* Y2Rh3Cu [R-3m], neutral Rh vacancy, 24-atom cell, from the pure elements: HSE06 (remark: doubtful: it includes the strain energy of another functional's geometry) defect formation enthalpy ΔH$_f$ 2.26 eV
* Pt$_7$Ag$_6$ [R$\bar{3}$m, rhombohedral], neutral silver-on-platinum antisite defect (6-fold site), 52-site supercell, μ_Ag at the Ag-rich limit: r²SCAN (remark: doubtful) defect formation enthalpy ΔH$_f$ 0.44 eV
* Zr$_3$PtNi$_2$Zn$_3$ [P31m, trigonal], neutral nickel monovacancy, 27-site supercell, all Δμ = 0 relative to the elemental phases: GGA-PBEsol defect formation enthalpy ΔH$_f$ 1.93 eV
* SrLaAuIn [F$\bar{4}$3m, cubic], neutral indium monovacancy, 32-site supercell, all Δμ = 0 relative to the elemental phases: PET-OMAD-S (machine-learned potential) defect formation enthalpy ΔH$_f$ 0.71 eV
* LaGa$_2$Ge$_2$ [P$\bar{3}$m1, trigonal], neutral interstitial germanium, 30-site supercell, all Δμ = 0 relative to the elemental phases: LDA (remark: doubtful: it includes the strain energy of another functional's geometry) defect formation enthalpy ΔH$_f$ 0.65 eV
* Ba2HfS4 [P21/m], neutral Hf-on-Ba antisite (6-fold site), 28-atom cell, from the pure elements: r2SCAN+rVV10 defect formation enthalpy ΔH$_f$ 4.65 eV
* Y$_6$RuI$_{10}$ [P$\bar{1}$, triclinic], neutral interstitial argon atom, 34-site supercell, all Δμ = 0 relative to the elemental phases: PET-OMat-S (machine-learned potential) defect formation enthalpy ΔH$_f$ 0.98 eV
* Hg$_2$SiS$_4$ [I$\bar{4}$, tetragonal], neutral silicon monovacancy, 35-site supercell, all Δμ = 0 relative to the elemental phases: PET-MAD-S 1.6 (machine-learned potential) defect formation enthalpy ΔH$_f$ 4.21 eV
* In$_3$Ga$_3$N$_4$As$_2$ [Cm, monoclinic], neutral gallium-on-indium antisite defect (next to 1 N), 36-site supercell, all Δμ = 0 relative to the elemental phases: SevenNet-l3i5 (machine-learned potential) defect formation enthalpy ΔH$_f$ -0.86 eV
* Ba$_2$HgS$_3$ [Pnma, orthorhombic], neutral sulfur monovacancy (site 2 of 3), 48-site supercell, all Δμ = 0 relative to the elemental phases: vdW-DF-C09 (remark: doubtful: it includes the strain energy of another functional's geometry) defect formation enthalpy ΔH$_f$ 2.80 eV
* YRuAl$_{11}$ [P$\bar{1}$, triclinic], neutral yttrium-on-aluminum antisite defect (next to 10 Al), 26-site supercell, all Δμ = 0 relative to the elemental phases: GGA-PBEsol defect formation enthalpy ΔH$_f$ 0.59 eV
* KPO$_2$H$_2$ [C2/c, monoclinic], neutral oxygen monovacancy, 24-site supercell, all Δμ = 0 relative to the elemental phases: HSE06 defect formation enthalpy ΔH$_f$ 4.15 eV